Compound, Case, Theory, Remark, Result
the reaction Ru(Me-amd)2(CO)2* → Ru(CH3NC(CH3)NCH2)(Me-amd)(CO)2* + H* on Ru(10-15) precovered with 10.6 B per nm², "1.69 nm² cell, Me-amd: N,N'-dimethylacetamidinate", rev-vdW-DF2, "this method missed its lab check on clean surfaces' barriers; the surface itself rearranges; a bond is so stretched that an adsorbate may be little more than its pieces; the barrier may be far too high, as the path may not begin at the reactant's lowest pose; the search may have missed a lower arrangement of the layer", forward activation barrier from the adsorbed reactant 0.72 eV
ligand dissociation step AlH(Me-amd)(ad) → AlH(ad) + Me-amd(ad) on the Al/Ru-terminated (110) face of RuAl, "Me-amd: N,N'-dimethylacetamidinate", r2SCAN+rVV10//rev-vdW-DF2, "the same calculation in rev-vdW-DF2 missed its lab check; only an estimate, as no saddle converged; the slab's lower magnetic state isn't used", forward activation barrier from the adsorbed reactant 1.05 eV
reaction IrO(EtCp)* → Ir(EtCp)* + O* on Ir(100), -, RPBE//rev-vdW-DF2, "an adsorbate's ring lies on the surface, and has nearly left its metal", forward activation barrier from the adsorbed reactant 0.81 eV
splitting of chemisorbed Al(CH3)3Cl into adsorbed Al(CH3)3 and a chlorine adatom on Al-terminated θ-CuAl2(001), -, rev-vdW-DF2, this method missed its lab check, forward activation barrier from the adsorbed reactant 0.38 eV
the reaction SiBr3I* → SiBr2I* + Br* on Mo/Si-terminated tetragonal MoSi2(110), -, rev-vdW-DF2, "this method missed its lab check; the barrier may be too low, as DFT didn't follow the whole path", forward activation barrier from the adsorbed reactant 0.31 eV; energy of the activated complex relative to the reactant in the gas phase -2.45 eV
reaction MoH2Cp2* → MoH2(cyclo[CCHCHCHCH])(Cp)* + H* on Mo(110) precovered with 10.3 CO per nm², simulation cell of 1.75 nm² in the surface plane, rev-vdW-DF2, "this method missed its lab check on clean surfaces' barriers; an adsorbate's ring lies on the surface, and has nearly left its metal; an adsorbed state may be short-lived; the barrier may be far too high, as the path may not begin at the reactant's lowest pose", forward activation barrier from the adsorbed reactant 1.19 eV
reaction Ni(EtCp)2* → Ni(EtCp)* + (EtCp)* on Al/Ni-terminated NiAl(110) precovered with 11.0 H per nm², simulation cell of 1.64 nm² in the surface plane, rev-vdW-DF2, this method missed its lab check on clean surfaces' barriers, forward activation barrier from the adsorbed reactant 0.63 eV
NHN* → N2* + H* on Rh(100), -, rev-vdW-DF2, this method missed its lab check, forward activation barrier from the adsorbed reactant 0.83 eV
reaction CH* → C* + H* on Al-terminated D023-ZrAl3(110), -, optB88-vdW//rev-vdW-DF2, the same calculation in rev-vdW-DF2 missed its lab check; the surface itself rearranges, forward activation barrier from the adsorbed reactant 1.62 eV
Cl loss from Si2Cl6* to give SiCl2SiCl3* and Cl* on the Si-terminated (111) facet of CoSi2 already carrying 16.1 Si adatoms per nm², simulation cell of 1.12 nm² in the surface plane, rev-vdW-DF2, this method missed its lab check on clean surfaces' barriers, "forward activation barrier from the adsorbed reactant 0.73 eV; energy of the activated complex relative to the reactant in the gas phase 0.26 eV; transition-state destabilisation relative to the clean surface, both energies referenced to the gas (positive = less stable) -0.10 eV"
reaction Ti(CH3NCH2)(N(CH3)2)3* → Ti(N(CH3)2)3* + CH3NCH2* on Si/Ti-terminated C54-TiSi2(131) (axes a < b < c), -, r2SCAN+rVV10//rev-vdW-DF2, the same calculation in rev-vdW-DF2 missed its lab check, forward activation barrier from the adsorbed reactant 0.30 eV
the reaction SiH3N(CH3)2* → SiH2N(CH3)2* + H* on Si-terminated tetragonal WSi2(112) precovered with 14.5 Si per nm², 1.24 nm² cell, optB88-vdW//rev-vdW-DF2, the same calculation in rev-vdW-DF2 missed its lab check on clean surfaces' barriers; the search may have missed a lower arrangement of the layer, forward activation barrier from the adsorbed reactant 0.80 eV; energy of the activated complex relative to the reactant in the gas phase -0.41 eV
the reaction Al(Me-amd)Cl2* → AlCl2* + Me-amd* on Al/Cu-terminated η2-CuAl(001) (axes b < c < a), "Me-amd: N,N'-dimethylacetamidinate", rev-vdW-DF2, this method missed its lab check, forward activation barrier from the adsorbed reactant 0.21 eV; energy of the activated complex relative to the reactant in the gas phase -1.85 eV
surface reaction Nb(CH3)3Cl2(a) → Nb(CH3)2Cl2(a) + CH3(a) on Si-terminated NbSi2(10-12) with Cl preadsorbed at 7.8 atoms nm⁻², simulation cell of 1.53 nm² in the surface plane, r2SCAN+rVV10//rev-vdW-DF2, the same calculation in rev-vdW-DF2 missed its lab check on clean surfaces' barriers; the surface itself rearranges; an adsorbed state may be short-lived; the layer has a lower arrangement that the search missed; DFT didn't follow the whole path, forward activation barrier from the adsorbed reactant 0.63 eV